Computed values

Formula	Case	Theory	Remark	C_Q(²H) [MHz]	Electric field gradient asymmetry parameter
amorphous Ga-Zn oxide (Ga:Zn = 1:5)	H atom (neighbours Ga at 1.67 Å (which has 3 O), Zn at 1.93 Å (3 O), Zn at 2.12 Å (3 O); nearest O at 2.81 and 2.82 Å) at an O vacancy holding one H (charge +1; as H on metal; the missing O was bonded to 1 Ga and 2 Zn; nearest metals Ga at 1.7 Å, Zn at 1.9 Å, Zn at 2.1 Å, Ga at 3.2 Å and Zn at 3.2 Å)	HSE06 on r2SCAN geometries	such values missed their lab check, which had only other elements; a learned potential made the glass	0.061	0.40
indium zinc oxide (amorphous, 1 In per 5 Zn)	H atom (of a hydroxyl; nearest O at 0.995 and 1.79 Å; its O has Zn at 2.07 Å (which has 4 O), In at 2.15 Å (5 O), In at 2.35 Å (6 O)) at an O vacancy holding two H (charge +2; as one H on metal and a hydroxyl; the missing O was bonded to 2 In and 2 Zn; nearest metals Zn at 1.8 Å, In at 2.4 Å, In at 2.4 Å, Zn at 2.8 Å and Zn at 3.6 Å)	HSE06 on r2SCAN geometries	such values missed their lab check, which had only other elements; a learned potential made the glass	0.206	0.06
amorphous In-Ga-Zn-O (In:Ga:Zn = 1:4:1)	H atom (of a hydroxyl; nearest O at 0.980 and 1.98 Å; its O has Ga at 1.91 Å (which has 5 O), Ga at 1.95 Å (5 O)) at interstitial H (charge -1; as a hydroxyl; nearest metals Ga at 2.4 Å, Ga at 2.6 Å, Zn at 2.7 Å, Ga at 2.8 Å and In at 3.0 Å)	HSE06 on r2SCAN geometries	such values missed their lab check, which had only other elements; a learned potential made the glass; it may ionize in a larger cell; metals trap two of the electrons, and in HSE06 such forms are almost never as stable as charge +1	0.251	0.07
amorphous In-Ga-Zn-O (In:Ga:Zn = 2:1:3)	H atom (neighbours Zn at 1.61 Å (which has 3 O), Zn at 1.86 Å (4 O); nearest O at 2.46 and 2.51 Å) at an O vacancy holding one H (charge -1; as H on metal; the missing O was bonded to 2 In and 2 Zn; nearest metals In at 1.4 Å, In at 2.3 Å, Zn at 2.4 Å, Zn at 3.1 Å and Zn at 3.1 Å)	HSE06 on r2SCAN geometries	such values missed their lab check, which had only other elements; a learned potential made the glass; it may ionize in a larger cell; metals trap two of the electrons, and in HSE06 such forms are almost never as stable as charge +1	0.049	0.67
amorphous In-Ga-Zn-O (In:Ga:Zn = 4:1:1)	H atom (neighbours Zn at 1.56 Å (which has 3 O), In at 2.35 Å (6 O); nearest O at 2.66 and 2.67 Å) at interstitial H (charge -1; as H on metal; nearest metals Zn at 1.6 Å, In at 2.4 Å, Ga at 2.9 Å, In at 3.0 Å and In at 3.0 Å)	r2SCAN meta-GGA	such values missed their lab check, which had only other elements; a learned potential made the glass; usually not the lowest form at this charge	0.064	0.20
indium gallium oxide (amorphous, 1 In per 2 Ga)	H atom (of a hydroxyl; nearest O at 0.977 and 1.82 Å; its O has Ga at 1.88 Å (which has 5 O), Ga at 1.88 Å (5 O)) at interstitial H (charge -1; as a hydroxyl; nearest metals Ga at 2.4 Å, Ga at 2.4 Å, Ga at 2.5 Å, In at 2.6 Å and Ga at 3.1 Å)	HSE06 on r2SCAN geometries	such values missed their lab check, which had only other elements; a learned potential made the glass; metals trap two of the electrons, and in HSE06 such forms are almost never as stable as charge +1; includes a lasting rearrangement of the glass	0.246	0.12
indium zinc oxide (amorphous, 2 In per 1 Zn)	H atom (neighbours In at 1.82 Å (which has 5 O), In at 1.87 Å (5 O); nearest O at 2.56 and 2.72 Å) at interstitial H (charge -1; as H on metal; nearest metals In at 1.8 Å, In at 1.9 Å, Zn at 2.6 Å, In at 3.2 Å and Zn at 3.5 Å)	HSE06 on r2SCAN geometries	such values missed their lab check, which had only other elements; a learned potential made the glass; usually not the lowest form at this charge	0.080	0.11
amorphous In-Ga-Zn-O (In:Ga:Zn = 1:1:2)	H atom (of a hydroxyl; nearest O at 1.038 and 1.48 Å; its O has Ga at 1.90 Å (which has 4 O), In at 2.22 Å (6 O), In at 2.47 Å (6 O)) at interstitial H (charge -1; as a hydroxyl; nearest metals Ga at 2.3 Å, Ga at 2.4 Å, In at 2.8 Å, In at 2.8 Å and Zn at 2.9 Å)	LAK on r2SCAN geometries	such values missed their lab check, which had only other elements; a learned potential made the glass; it may ionize in a larger cell; metals trap two of the electrons, and in HSE06 such forms are almost never as stable as charge +1; includes a lasting rearrangement of the glass	0.113	0.25
amorphous In-Ga-Zn-O (In:Ga:Zn = 3:2:1)	H atom (of a hydroxyl; nearest O at 0.976 and 1.80 Å; its O has In at 2.12 Å (which has 6 O), In at 2.26 Å (6 O)) at interstitial H (charge +1; as a hydroxyl; nearest metals Ga at 2.5 Å, In at 2.6 Å, In at 2.7 Å, In at 2.8 Å and In at 2.8 Å)	LAK on r2SCAN geometries	such values missed their lab check, which had only other elements; a learned potential made the glass	0.252	0.01
indium gallium oxide (amorphous, 3 In per 1 Ga)	H atom (of a hydroxyl; nearest O at 1.015 and 1.54 Å; its O has Ga at 1.95 Å (which has 3 O), In at 2.16 Å (5 O)) at interstitial H (charge -1; as a hydroxyl; nearest metals Ga at 2.3 Å, In at 2.4 Å, Ga at 2.6 Å, In at 2.6 Å and In at 3.4 Å)	HSE06 on r2SCAN geometries	such values missed their lab check, which had only other elements; a learned potential made the glass; it may ionize in a larger cell; metals trap two of the electrons, and in HSE06 such forms are almost never as stable as charge +1	0.157	0.15
amorphous In-Ga-Zn oxide (In:Ga:Zn = 3:1:1)	H atom (neighbours Zn at 1.64 Å (which has 4 O), In at 2.22 Å (5 O), In at 2.25 Å (5 O); nearest O at 2.40 and 2.48 Å) at an O vacancy with one H 2.9 Å away (charge -1; as H on metal; the missing O was bonded to 2 In, 1 Ga and 1 Zn; the metals nearest to the vacant site are Ga at 1.4 Å, In at 2.0 Å, In at 2.2 Å, Zn at 2.4 Å and Ga at 3.2 Å)	HSE06 on r2SCAN geometries	such values missed their lab check, which had only other elements; a learned potential made the glass; the structure isn't a minimum in HSE06; it may ionize in a larger cell; metals trap two of the electrons, and in HSE06 such forms are almost never as stable as charge +1	0.055	0.38
gallium zinc oxide (amorphous, 2 Ga per 1 Zn)	H atom (neighbours Ga at 1.55 Å (which has 3 O); nearest O at 2.48 and 2.62 Å) at an O vacancy holding two H (charge 0; as two H on metals; the missing O was bonded to 2 Ga and 1 Zn; nearest metals Ga at 1.7 Å, Ga at 1.9 Å, Zn at 2.0 Å, Zn at 3.0 Å and Ga at 3.1 Å)	r2SCAN meta-GGA	such values missed their lab check, which had only other elements; a learned potential made the glass	0.076	0.18
indium zinc oxide (amorphous, 1 In per 1 Zn)	H atom (of a hydroxyl; nearest O at 1.009 and 1.64 Å; its O has In at 2.11 Å (which has 5 O), In at 2.28 Å (5 O), In at 2.36 Å (5 O)) at an O vacancy holding two H (charge +2; as one H on metal and a hydroxyl; the missing O was bonded to 3 In; nearest metals In at 1.9 Å, In at 2.3 Å, In at 2.7 Å, Zn at 3.3 Å and Zn at 3.4 Å)	r2SCAN meta-GGA	such values missed their lab check, which had only other elements; a learned potential made the glass; includes a lasting rearrangement of the glass	0.179	0.11
amorphous In-Ga-Zn-O (In:Ga:Zn = 1:3:6)	H atom (neighbours Zn at 1.61 Å (which has 3 O), Zn at 1.87 Å (4 O); nearest O at 2.69 and 2.83 Å) at an O vacancy holding one H (charge -1; as H on metal; the missing O was bonded to 2 Ga and 2 Zn; nearest metals Zn at 1.8 Å, Zn at 2.2 Å, Ga at 2.7 Å, Ga at 3.1 Å and Ga at 3.4 Å)	r2SCAN meta-GGA	such values missed their lab check, which had only other elements; a learned potential made the glass; it may ionize in a larger cell; metals trap two of the electrons, and in HSE06 such forms are almost never as stable as charge +1	0.069	0.11
amorphous Ga-Zn oxide (Ga:Zn = 1:2)	H atom (neighbours Zn at 1.66 Å (which has 3 O), Zn at 1.71 Å (3 O); nearest O at 2.68 and 2.96 Å) at an O vacancy holding one H (charge +1; as H on metal; the missing O was bonded to 4 Zn; nearest metals Zn at 1.7 Å, Zn at 1.9 Å, Zn at 2.1 Å, Zn at 2.4 Å and Zn at 3.4 Å)	HSE06 on r2SCAN geometries	such values missed their lab check, which had only other elements; a learned potential made the glass	0.053	0.72
amorphous In-Ga-Zn oxide (In:Ga:Zn = 2:3:1)	H atom (neighbours Zn at 1.64 Å (which has 3 O), Zn at 1.66 Å (3 O); nearest O at 2.48 and 2.77 Å) at an O vacancy holding one H (charge -1; as H on metal; the missing O was bonded to 1 In, 1 Ga and 2 Zn; nearest metals Zn at 1.8 Å, Zn at 1.9 Å, Ga at 2.1 Å, In at 2.4 Å and In at 3.4 Å)	LAK on r2SCAN geometries	such values missed their lab check, which had only other elements; a learned potential made the glass; metals trap two of the electrons, and in HSE06 such forms are almost never as stable as charge +1; the sign means little, as η is near 1	-0.045	0.87